Computed values

dehydrated amorphous SiO₂ with strained, exposed Si sites and 1.4 free OH/nm², surface Si atom (bonded to 5 O; 2.0 Å below the adsorbate-free surface's top heavy atom) beside reacted CO2 (inserted into a surface Si-O bond), areal coverage of 0.69 per square nanometer by PBEsol ΔSCF on r2SCAN+rVV10 geometries (remark: its lab check passed, but had no case like this; one small patch, and a learned potential made the glass; the surface is metastable, as it has a lower form; other products may be lower) → E_B(Si 2p3/2) (adsorbate-free surface E_vac = 0, calibrated to one experimental line) 109.28 eV, E_B(Si 2p3/2) − E_B(substrate Si 2p3/2) 0.71 eV
gas-phase ion-pair formation e⁻ + SbMe3 → SbMe2⁺ + CH3⁻ + e⁻ by PBE0-D3(BJ)//ωB97X-D3(BJ) (remark: not checked against measurements) → thermochemical onset at 0 K 10.05 eV
the aqueous conversion of [In(C2H3O2)(H2O)5]²⁺ (octahedral, singlet, ligand bound by 1 carboxyl O) to [In(C2H3O2)(H2O)5]²⁺ (pentagonal bipyramidal, singlet, ligand bound by 2 carboxyl O), ligand, in any protonation state: acetate by LC-ωPBE-D3(BJ)/SMD//B3LYP-D4 with no outer waters (remark: not checked against measurements) → standard free energy change ΔG° at 25 °C 5.4 kJ/mol
α-Si₃N₄, Pt incorporated on the Si sublattice, at the 6c position, 4 × N at ⟨d⟩ = 1.74 Å by DD-RSH-CAM → PL band width W(300 K) for hole capture by the -2 state 0.65 eV
hydrogen transfer from adsorbed BH₂N(C(CH₃)(NCH₃))(CH₃) to the Ru(0001) surface leaving adsorbed BHN(C(CH₃)(NCH₃))(CH₃) by r2SCAN+rVV10//rev-vdW-DF2 (remark: the same calculation in rev-vdW-DF2 missed its lab check) → activation barrier relative to the adsorbed reactant 0.15 eV, E_TS − E(gas-phase reactant) -3.87 eV
pristine CoSi₂(111) terminated by a complete Si–Co–Si triple layer, intact adsorbed TiF4, areal coverage of 0.91 per square nanometer by r2SCAN on r2SCAN+rVV10 geometries → electron work function (EWF) with adsorbate 5.41 eV
the gas-phase insertion SiH2Cl2 + SiH2 → SiH2ClSiH2Cl by ωB97X-D3(BJ) → distance in the product between the formerly bonded Si and Cl atoms 3.53 Å, product Mayer bond order for the broken silicon–chlorine bond 0.03, Si-Si distance (new bond in the product) 2.32 Å, Si-Si Mayer bond order (new bond in the product) 0.93, distance between the newly bonded Si and Cl atoms in the product 2.06 Å, Mayer bond order (MBO) of the newly formed Si–Cl bond in the product 1.11
aqueous-phase H₃O⁺-promoted hydrolysis of the Si–N linkage in a Si(OSiH₃)₂(NH₂)-NHSiH₃ cluster representing silicon oxynitride, explicit solvation by 3 further H2O, 1 mol dm⁻³ etchant, by an associative mechanism by ωB97M-V/SMD//B3LYP-D4 (remark: this method missed its lab check; ωB97M-V's Si-N barriers are far below those from measured etch rates) → ΔG‡ component at 25 °C from the electronic energy in vacuum -100.6 kJ/mol, continuum solvation contribution to the Gibbs energy of activation at 25 °C 38.8 kJ/mol, vibrational zero-point term in the activation Gibbs energy at T = 25 °C 22.8 kJ/mol, thermal enthalpy term ΔH‡_therm of the Gibbs energy of activation at 25 °C -5.1 kJ/mol, contribution of the entropy of activation to ΔG‡ at 25 °C (−TΔS‡) 67.8 kJ/mol
In-Ga-Zn oxide (amorphous, 2:2:1 metal atomic ratio), O atom (bonded to 2 Ga and 1 Zn; 3.31 Å from the defect) at interstitial H (charge -1; as a hydroxyl; nearest metals In at 2.5 Å, Zn at 2.5 Å, In at 2.9 Å, Zn at 3.0 Å and In at 3.2 Å) by HSE06 on r2SCAN geometries (remark: such values missed their lab check; a learned potential made the glass; metals trap two of the electrons, and in HSE06 such forms are almost never as stable as charge +1; includes a lasting rearrangement of the glass) → C_Q(¹⁷O) 5.49 MHz
In₂IrSr (space group #63), r2SCAN cell and atomic positions, with b > c > a by r²SCAN → Sharvin conductance per unit area through the (001) plane 0.463 ×10¹⁵ S/m², Sharvin conductance per unit area through the (100) plane 0.511 ×10¹⁵ S/m², Sharvin conductance per unit area through the (010) plane 0.257 ×10¹⁵ S/m², Sharvin conductance per unit area through the (110) plane 0.488 ×10¹⁵ S/m², Sharvin conductance per unit area through the (101) plane 0.502 ×10¹⁵ S/m², Sharvin conductance per unit area through the (011) plane 0.422 ×10¹⁵ S/m²
cubic Y2O3 (space group Ia-3), Al on Y's site next to interstitial H, in its lowest form at each charge by DD-r2SCAN (remark: not checked against measurements) → lowest principal value of the elastic dipole tensor for q = +1, E_F = E_VBM (positive = expansive) -11.7 eV, middle of the three eigenvalues of the elastic dipole P, charge state q = +1, Fermi level pinned at the VBM, P > 0 for expansion -9.8 eV, largest elastic dipole eigenvalue at charge +1, Fermi energy at the valence-band maximum (positive if the lattice expands) -1.8 eV
the reaction Mo(CO)6* + O* → Mo(CO)5* + CO2* on Mo(111) by harmonic transition-state theory on RPBE//rev-vdW-DF2 (remark: a lower minimum lies just before the saddle) → lg(k_f/s⁻¹) at 200 °C, site-normalised, unit coverages 0.4, lg(k_f/s⁻¹) at 300 °C, site-normalised, unit coverages 2.7, lg(k_f/s⁻¹) at 400 °C, site-normalised, unit coverages 4.4
α-Al₂O₃, complex of C incorporated on the O sublattice and N incorporated on the O sublattice, charge 0, spin 1/2, about C1 symmetry, nucleus: Al with 5 O at 1.86 to 2.02 Å and 1 C at 1.94 Å, 1.94 Å from the atom with the most spin by r2SCAN on HSE06 geometries (remark: the isotropic part lacks core polarization) → ²⁷Al isotropic hyperfine coupling constant -32.5 MHz, b(²⁷Al) = (A_∥ − A_iso)/2 1.44 MHz
InGaZnO4 (space group P2/m), N on O's site next to Si on Ga's site, Ga and Zn ordered in rows, charge +2, on the O site with 2 Ga at 1.90 Å and 2 Zn at 1.99 to 2.34 Å by r²SCAN (remark: such values missed their lab check, which had only other elements) → ΔE_B(In 3d) w.r.t. perfect bulk (initial-state approx., 1 atom, 4.1 Å from defect center) 0.93 eV
the gas-phase dissociation InH2I⁺ → InHI + H⁺ by ωB97M-V//ωB97X-D3(BJ) (remark: not checked against measurements) → dissociation energy at 0 K 7.45 eV
NiSi (space group #62), V_Ni–N complex by RPBE on rescaled r2SCAN geometries (remark: not checked against measurements) → log₁₀ c_v for 50% N trapping at 100 °C (c_v in vacancies per host atom) -24.8, log₁₀ c_v for 50% N trapping at 400 °C (c_v in vacancies per host atom) -13.9, log₁₀ c_v for 50% N trapping at 800 °C (c_v in vacancies per host atom) -8.8
one Zr atom on free-standing monolayer 1H-MoS2 with one S vacancy in the upper face by RPBE on r2SCAN+rVV10 geometries (remark: not checked against measurements) → out-of-plane diffusion barrier across the sheet from the top side, from the landing site 5.02 eV, E_a for penetration of the sheet from below, from the landing site 1.94 eV
gadolinium-doped Hf₀.₅Zr₀.₅O₂, monoclinic P21/c polymorph, 12.5% cation-site substitution, 3.12% of O sites vacant as compensation, cell and ions relaxed to zero stress, single Hf₁₄Zr₁₄Gd₄O₆₂ SQS cell by PBEsol (remark: not checked against measurements) → energy referenced to the polar Pca21 structure -26.4 meV per formula unit
Si (Fd-3m) with Tl on 1.56% of the Si sites (7.7×10²⁰ cm⁻³), periodic array of neutral dopants, at the undoped r2SCAN lattice, no spin-orbit coupling by TASK on r2SCAN geometries (remark: not checked against measurements) → Fermi energy measured down from the top of the valence band in the dopant-free host with as many holes and a uniform neutralizing background 0.290 eV
W(110) (clean surface), reaction Mo(CO)6 → Mo(CO)5* + CO* at a full inhibitor layer of thiophene (bound by thiophene → C4H4S*; 2.7 per nm²), slab cell with a surface area of 1.48 nm² by optB88-vdW//r2SCAN+rVV10 (remark: not checked against measurements; the top may be a constrained point on the way into the layer) → E_TS − E(separated reactants) 0.21 eV, ΔE‡ shift of the TS level by the inhibitor (inhibited − uninhibited, best site on each) 4.71 eV
zinc-blende GaAs (space group F-43m), Ba on Ga's site, charge -1, Ba relaxed off the site, no free-carrier scattering, 1e20 defects/cm³ by HSE06 (partly with r2SCAN force constants) + T-matrix and Boltzmann transport (remark: the same calculation in r2SCAN missed its lab check on dopants that give free carriers; the defect's scattering is probably a little low; from a small supercell, whose images affect the defect strongly; rough, as an atom is too loosely held to be harmonic) → lattice thermal conductivity at room temperature with a boundary scattering length of 20 nm 4.94 W/m-K, lattice thermal conductivity at room temperature with a boundary scattering length of 100 nm 8.41 W/m-K, lattice thermal conductivity at room temperature with a boundary scattering length of 1000 nm 11.4 W/m-K
Mo₃Si (space group #223), (110)-oriented surface, outer planes as cut: Mo2/Mo2/Mo2/Si2 at depths of 0.0/0.9/1.7/2.6 Å by rev-vdW-DF2 (remark: not checked against measurements) → WF 4.2 eV
RuSi (space group #221), Ru self-interstitial by PBEsol (remark: the same calculation in r2SCAN missed its lab check on diffusion in compounds; a lower path may exist) → diffusion energy barrier 0.66 eV, activation energy for diffusion (formation + migration), stoichiometric crystal at 300 °C 8.77 eV
AlN (space group #186), ordered alloy with carbon at a site fraction x = 1/8 on the nitrogen sublattice, wurtzite structure, neutral Al8N7C cell of symmetry Cm, in shear on (10-10) along [-12-10], other stresses relaxed by HSE06 on r2SCAN geometries (remark: the cell distorts with no load, and only one orientation of that was followed; on a coarse k-mesh that may miss the band edges) → energy gap E_g at the strain where the r2SCAN stress is largest (top of the filled states to bottom of the empty states, vanishing if the solute adds free electrons or holes) 0.54 eV
CH₂CNH/Rh(111) by optB88-vdW//rev-vdW-DF2 (remark: the same calculation in rev-vdW-DF2 missed its lab check) → adsorption energy E_ads (negative = bound) -2.27 eV, E_form (ref. CH₄(g), NH₃(g), H₂(g)) 1.96 eV
gas-phase reaction Ti(NMe2)4(C2H4) → Ti(NMe2)4 + C2H4 by PBE0-D3(BJ) (remark: not checked against measurements; a ligand is only loosely held) → bond dissociation enthalpy, ΔH_298 12.1 kJ/mol, reaction entropy at a temperature of 298 K and a pressure of 1 bar 125 J/(mol K)
nitrogen substituting for oxygen in amorphous indium gallium zinc oxide (In:Ga:Zn = 2:1:3), O site originally coordinated by Ga (1.78 Å) and two Zn (1.88 and 1.97 Å) by DD-PBE0 (remark: a learned potential made the glass; not checked against measurements, and a related check on crystals missed; one site in one model) → (+/-) charge transition level below the CBM 0.68 eV, (+/-) charge transition level above the VBM 2.35 eV
elementary step *SiCl₂I → *SiClI + *Cl on tetragonal-phase MoSi₂(110) with mixed Mo/Si termination by RPBE//rev-vdW-DF2 (remark: not checked against measurements) → reaction energy for separately adsorbed reactants and products -0.02 eV
polar orthorhombic (Pca21) Hf₀.₅Zr₀.₅O₂ with Ca on 3.12% of the cation sites and compensating vacancies on 1.56% of the O sites, (111) film biaxially strained by 0%, one Zr₁₆Hf₁₅CaO₆₃ SQS, P reversal in 32 f.u., lowest path found, path unconstrained by r²SCAN (remark: not checked against measurements) → switching barrier E_b 44.6 meV per formula unit
RuO₄ adsorbed on a freestanding MoS₂ monolayer with one S vacancy per 16 top-layer S sites, undissociated, 0.72 molecules/nm² by r2SCAN+rVV10 (remark: at best metastable, as a reacted form is lower in r2SCAN+rVV10) → surface preparation energy (distortion to the adsorption geometry) 0.00 eV, adsorbate contribution to the deformation energy 0.01 eV, interaction energy of the deformed adsorbate and surface -0.46 eV, E_ads,nl (nonlocal dispersion part of the adsorption energy) -0.28 eV, ΔZPVE upon adsorption 0.00 eV, highest-frequency harmonic mode of the adsorbate 977 cm⁻¹
monolayer WS₂ supported by a polar CuInP₂Se₆ monolayer, 2×2/1×1 interface, polar sheet strained to commensurability, its P toward WS₂, Cu-side contact by optB86b-vdW (remark: not checked against measurements) → E_VBM(WS₂) − E_VBM(polar layer) -0.425 eV, WS₂ VBM with respect to the vacuum level below the polar layer -6.170 eV, ΔE_C (WS₂ − polar layer) 0.396 eV, WS₂ conduction band edge position versus the vacuum level outside the polar layer's bottom surface -4.274 eV
10-cation-layer free-standing (112̄0) slab of hexagonal wurtzite ZnO (P63mc), relaxed in-plane lattice parameters, as-cut surface areas, clean surfaces by PBEsol on r2SCAN+rVV10 geometries (remark: not checked against measurements) → surface formation energy (mean of both faces) 1.0 J m⁻², energy relative to bulk wurtzite (P63mc) 188.9 meV per cation, absolute value of the vacuum-level discontinuity across the film 0.00 eV